First-principles data

Within DFT-r2SCAN, AlAuPd (Cmcm) is found to have an average net Bader charge per Pd atom of -0.93 e, an average net Bader charge per Au atom of -1.11 e and an average net Bader charge per Al atom of 2.04 e.
Within DFT-r2SCAN, Ga6MgY (P4/mmm) is found to have an average net Bader charge per Y atom of 1.50 e, an average net Bader charge per Mg atom of 1.61 e and an average net Bader charge per Ga atom of -0.52 e.
Within r2SCAN+rVV10, HfP2S6 (Fdd2) is found to have an average net Bader charge per Hf atom of 2.25 e, an average net Bader charge per P atom of 1.32 e and an average net Bader charge per S atom of -0.82 e.
Rh4LaB4 (P42/n) was studied in DFT-r2SCAN, where its average net Bader charge per La atom equals 1.68 e, its average net Bader charge per Rh atom equals -0.37 e and its average net Bader charge per B atom equals -0.05 e.